DFT results

At the TPSS level, trigonal Al3AsSb2 (space group P3m1) shows a formation enthalpy of -0.21 eV per atom.
According to r2SCAN+rVV10, rhombohedral Zr4Cr intermetallic (space group R-3m) has a formation enthalpy of 0.20 eV per atom.